the vapor-phase exchange reaction [Sn(N(CH3)2)4] + Al(CH3)3 → [Sn(N(CH3)2)3(CH3)] + [Al(N(CH3)2)(CH3)2] was studied in transition-state theory with Eckart tunneling on PW6B95-D3(BJ)//ωB97X-D3(BJ) (remark: not checked against measurements; overstated, as the saddle lies below the reactants), where its log10(k_∞/cm³ molecule⁻¹ s⁻¹) at 100 °C equals -9.6, its log10(k_∞/cm³ molecule⁻¹ s⁻¹) at 200 °C equals -10.0, its log10(k_∞/cm³ molecule⁻¹ s⁻¹) at 300 °C equals -10.8 and its log10(k_∞/cm³ molecule⁻¹ s⁻¹) at 400 °C equals -11.4.
A calcium dopant on a lithium site (CaLi) in ferroelectric LiO3Ta (#161) was studied in r²SCAN, where its distance between Ca and its nearest neighbor O in the +1 charge state equals 2.19 angstrom and its magnitude of the Ca displacement from its lattice site for defect charge +1 equals 0.29 angstrom.
A complex of a hydrogen interstitial defect and a tungsten dopant on a hafnium site (H_i–W_Hf) in ordered Hf0.5Zr0.5O2 (#7) (polar orthorhombic phase, Hf and Zr in alternate (001) planes, charge 0, spin 1/2, about C1 symmetry, nucleus: O with 1 H at 2.08 Å, 1 W at 2.12 Å, 2 Zr at 2.14 to 2.32 Å and 1 Hf at 2.15 Å, 2.12 Å from the atom with the most spin) was studied in HSE, where its smallest-magnitude principal value of the ¹⁷O hyperfine tensor equals -4.25 MHz, its ¹⁷O HFC principal value A_ii (second largest in magnitude) equals 4.96 MHz, its ¹⁷O HFC principal value A_ii (greatest in magnitude) equals 9.65 MHz and its core-polarization contribution to the ¹⁷O isotropic hyperfine coupling constant equals 0.35 MHz.
the reaction Ni(Me-amd)2* + H* → Ni(Me-amd)* + HMe-amd* on Al-terminated NiAl(100) (HMe-amd: N,N'-dimethylacetamidine, Me-amd: N,N'-dimethylacetamidinate) was studied in optB88-vdW//rev-vdW-DF2 (remark: the same calculation in rev-vdW-DF2 missed its lab check; a lower path, on which other bonds change too, may exist; the barrier may be far too high, as the path may not begin at the reactant's lowest pose), where its activation barrier from reactants adsorbed at infinite separation equals 1.66 eV.
the CHF3/AlN(10-10) adsorption system with a bare substrate (1.08 intact molecules per nm²) was studied in r2SCAN+rVV10, where its Bader charge on the adsorbate (net, positive for electron loss) equals -0.10 e and its vacuum level shift upon adsorption equals -0.42 eV.
Within harmonic transition-state theory on r2SCAN+rVV10//rev-vdW-DF2, the dissociation of adsorbed N2H4 into adsorbed NH2NH and H on C6H6-precovered Mo(110) (1.1 C6H6 per nm²) (surface cell area 1.75 nm²) (remark: the same calculation in rev-vdW-DF2 missed its lab check on clean surfaces' barriers; any barrier to entering the layer is left out) is found to have a common logarithm of the reaction probability per surface collision from the gas phase at 300 °C, layer blocking not included of 0.0.
Cd on Ga's site next to interstitial Li in wurtzite GaN (P63mc) (charge 0, atom: N with 3 Ga at 1.93 to 1.95 Å, 1 Li at 1.95 Å and 1 Cd at 2.25 Å, 1.9 Å from the defect) was studied in r²SCAN, where its N Bader charge q (ground state) equals -1.64 e and its Bader charge difference Δq of N (defective minus pristine crystal) equals -0.03 e.
Interstitial B in zinc-blende GaAs (F-43m) (charge -1, no free-carrier scattering, 1e20 defects/cm³) was studied in PBEsol (partly with r2SCAN force constants) + T-matrix and Boltzmann transport (remark: the same calculation in r2SCAN missed its lab check on dopants that give free carriers; the defect's scattering is probably a little low; from a small supercell, whose images affect the defect strongly), where its mean defect-induced phonon scattering rate at 0.5 THz equals 0.36 ns⁻¹, its mean defect-induced phonon scattering rate at 1 THz equals 11 ns⁻¹, its mean defect-induced phonon scattering rate at 1.5 THz equals 93 ns⁻¹, its mean defect-induced phonon scattering rate at 2 THz equals 100 ns⁻¹, its mean defect-induced phonon scattering rate at 3 THz equals 110 ns⁻¹ and its mean defect-induced phonon scattering rate at 4 THz equals 45 ns⁻¹.
Within transition-state theory on RPBE//r2SCAN+rVV10, the reaction O-H* + O-SiH(NMe2)2* → (O)2SiH(NMe2)* + HNMe2 (later ligand exchange; following O-H* + SiH(NMe2)3 → O-SiH(NMe2)2* + HNMe2; the grafted Si is bonded to one O of the surface) on hydroxylated m-HfO2(-111) with 2.3 terminal and 2.3 bridging OH per nm² (1.31 nm² supercell) (remark: r2SCAN+rVV10 missed its lab check on barriers; a higher saddle may lie on the way; other bonds change too) is found to have a barrier-crossing rate constant at 100 °C expressed as log10(k/s⁻¹) of -0.4, a barrier-crossing rate constant at 200 °C expressed as log10(k/s⁻¹) of 2.6, a barrier-crossing rate constant at 300 °C expressed as log10(k/s⁻¹) of 4.5 and a barrier-crossing rate constant at 400 °C expressed as log10(k/s⁻¹) of 5.9.
A Ga atom (bonded to 4 O; to 5 O without the defect; 1.95 Å from the defect) at an O vacancy (charge +2; the missing O was bonded to 1 In and 2 Ga; nearest metals Ga at 2.0 Å, In at 2.6 Å, Zn at 2.8 Å, Ga at 2.8 Å and Ga at 3.2 Å) in amorphous InGaZnO4 of low density (5.24 g/cm³) was studied in LAK on r2SCAN geometries (remark: such values missed their lab check; a learned potential made the glass; includes a lasting rearrangement of the glass), where its ⁷¹Ga NMR quadrupolar coupling parameter C_Q equals 9.0 MHz.
Within HSE, a bismuth dopant on a tellurium site (BiTe) in ordered Mg0.75Cd0.25Te (#215) (alloy with ordered site occupancies) (remark: spin-orbit coupling matters here, and is left out; the host's gap may be too narrow; not checked against measurements) is found to have a transition level ε(-/0) measured from the VBM of 1.13 eV and a transition level ε(-/0) measured down from the CBM of 1.62 eV.
Within harmonic transition-state theory on optB88-vdW//rev-vdW-DF2, the surface reaction cyclo[CCCH2CH2CH(O)CCH2CH](ads) → cyclo[CCCH2CH2CH(O)CCHCH](ads) + H(ads) on Ir(100) (remark: the same calculation in rev-vdW-DF2 missed its lab check on barriers) is found to have a log10 of the forward rate constant in s⁻¹ at 200 °C of 7.8, a log10 of the forward rate constant in s⁻¹ at 300 °C of 8.8, a log10 of the forward rate constant in s⁻¹ at 400 °C of 9.5 and a common logarithm of the rate constant of the back reaction in s⁻¹ per site, at 300 °C and unit coverages of 6.6.
Within r2SCAN+rVV10, the etch step (*Si)SiCl3 + F(g) → *Si• + SiCl3F(g) (F• breaking the last Si-Si back bond; once the site has reacted with 2 Cl2) on (2×1)-reconstructed Si(100) carrying one Cl on every dimer atom (1.18 nm² surface cell) (remark: this method missed its lab check on barriers; includes the strain of a crowded layer; no saddle was found; semilocal DFT tends to lower or remove radicals' barriers) is found to have an activation energy from the initial state of 0.00 eV and an effective barrier including desorption, defined as the largest rise from any state to a later state of 0.31 eV.
Within HSE, an In dangling bond (backed by two P and one O) near the interface of Al2O3 on In-terminated InP(001) (0.4 Å into the InP from interface 2, the lower cation-terminated (001) face of InP against Al2O3, total charge +1, reaction: In-H → bare In + H in a nearby bond) (remark: one path at one site in one model; the atom ends bonded to another, not bare; the bonds that change differ from those named; the products have a lower arrangement; not checked against measurements) is found to have a final-state energy relative to the neutral passivated site and a hole at the InP valence-band maximum of -0.23 eV.
Within r2SCAN with HSE06 band edges, a silver interstitial defect (Ag_i) in ceria (CeO2) (#225) (growth conditions chosen to minimise the dopant's formation energy, Ag chemical potential 0 eV referenced to the element) (remark: a lower state may be missing; not checked against measurements) is found to have a defect formation energy at the valence band maximum (q = +3) of -0.68 eV, a defect formation energy at the valence band maximum (q = +2) of 0.04 eV, a defect formation energy at the valence band maximum (q = +1) of 1.02 eV and a defect formation energy with E_F halfway between the VBM and CBM of 2.83 eV.
Hf(HCl)Cp(NH)Cl2 adsorbed on Hf/N-terminated HfN(100) was studied in rev-vdW-DF2 (remark: an adsorbate's ring lies on the surface, and has nearly left its metal; some starts fell apart, so it may be short-lived), where its Hf–C bond length in the adsorbate equals 2.50 angstrom, its Hf–H bond length in the adsorbate equals 2.09 angstrom, its C–H bond length in the adsorbate equals 1.17 angstrom, its longest Hf–Cl bond in the adsorbed species equals 2.87 angstrom, its Cl–H bond length in the adsorbate equals 1.31 angstrom and its Hf–N bond length in the adsorbate equals 1.99 angstrom.
An O atom (neighbours Ga at 1.83 Å (which has 5 O), In at 2.03 Å (5 O), In at 2.14 Å (5 O)) in amorphous In-Ga oxide (In:Ga = 2:1) (defect-free, quenched sample 4, 1 eV broadening, energy scale calibrated to ZnO's measured peak) was studied in LAK with a full core hole on r2SCAN geometries (remark: such values missed their lab check; a learned potential made the glass), where its leading-edge position of the O K-edge XAS at σ_abs = 0.25 Mb equals 532.00 eV, its centroid energy of the O K-edge absorption spectrum between 528 and 548 eV equals 538.56 eV, its O K-edge XAS peak position (1st of 4 peaks) equals 534.4 eV, its absorption peak position E_peak at the O K edge (peak 2 of 4) equals 537.1 eV, its O K-edge absorption peak energy (3rd of 4 peaks) equals 540.5 eV and its position of the 4th of 4 absorption peaks at the O K edge equals 547.0 eV.
Within RPBE//rev-vdW-DF2, adsorbed CH3CH2I → adsorbed CH2CH2I + adsorbed H on Ru(0001) bearing 1.9 adsorbed chd per nm² (1.59 nm² cell, chd: 1,3-cyclohexadiene) (remark: any barrier to entering the layer is left out; only an estimate, as no saddle converged; a reactant or product has no intact minimum; further bonds break past the saddle) is found to have an apparent activation energy relative to the gas-phase reactant of 1.28 eV.
Within r2SCAN on r2SCAN+rVV10 geometries, a C atom (in C2H3O2; bonded to 2 O and C) of reacted acetic acid (split into C2H3O2 (on La) and H (on O)) on hydroxylated hexagonal La2O3(0001), with 10.0 OH per nm² (coverage 0.83 per nm²) (remark: one of several forms of this termination; the surface is metastable, as it has a lower form; other products may be lower) is found to have a ground-state q_Bader(C) of 1.69 e.
Within ωB97M-V//ωB97X-D3(BJ), the gas-phase silylation Rh(Me-amd)(CO)2 + Si2H6 → Rh(SiH3)(CO)2 + SiH3N(C(CH3)(NCH3))(CH3) (Me-amd: N,N'-dimethylacetamidinate) (remark: not checked against measurements) is found to have a TS enthalpy at 298 K relative to separated reactants (singlet pathway, step 1 of 2) of 40.5 kJ/mol.
the reaction Pt(CH2CHCH2)* + O* → Pt(CH2CHCH)* + OH* on Pt(111) was studied in harmonic transition-state theory on r2SCAN+rVV10//rev-vdW-DF2 (remark: the same calculation in rev-vdW-DF2 missed its lab check on barriers), where its log10 of the forward rate constant in site⁻¹ s⁻¹ at 200 °C and unit coverages equals -1.9, its log10 of the forward rate constant in site⁻¹ s⁻¹ at 300 °C and unit coverages equals 0.7, its log10 of the forward rate constant in site⁻¹ s⁻¹ at 400 °C and unit coverages equals 2.5 and its common logarithm of the rate constant of the back reaction in s⁻¹ per site, at 300 °C and unit coverages equals 2.6.
The band of the Mo-Cl stretch of Cl bonded to Mo (one mode per cell) at the reacting site after the step MoO2Cl2 → MoO2Cl* + Cl* on clean Cu(111) surface (cell area 0.9 nm²) was studied in r2SCAN+rVV10 (remark: the product may have lower forms), where its average length of the stretching bonds equals 2.260 angstrom and its bond-parallel Cartesian force constant k_∥ between the two bonded atoms equals 14.8 eV/Å².
The reaction SiH2Cl2(g) → SiH2Cl* + Cl* (dissociative adsorption; SiH2Cl goes to the Ge atom and Cl to the B atom) at the two atoms of one dimer (bare Ge and bare B) on otherwise H-terminated Ge(001)-(2×1) (2.56 nm² surface cell) was studied in rev-vdW-DF2//r2SCAN+rVV10 (remark: not checked against measurements; its electronic state is in doubt), where its reaction energy ΔE, separated reactants → product equals -1.29 eV.
the gas-phase ligand exchange TiH2Br2 + AlH3 → TiH3Br + AlH2Br was studied in collision-limit rate theory on CCSD(T)//ωB97X-D3(BJ) (remark: not checked against measurements; no saddle was found, and the real rate may be far lower; the pair may lose H2 instead; one step's saddle wasn't found in DFT; the pair may be trapped as a complex), where its upper-bound log₁₀[k_∞(100 °C)/(cm³ molec⁻¹ s⁻¹)] equals -16.7, its upper-bound log₁₀[k_∞(200 °C)/(cm³ molec⁻¹ s⁻¹)] equals -15.0, its upper-bound log₁₀[k_∞(300 °C)/(cm³ molec⁻¹ s⁻¹)] equals -13.8 and its upper-bound log₁₀[k_∞(400 °C)/(cm³ molec⁻¹ s⁻¹)] equals -13.0.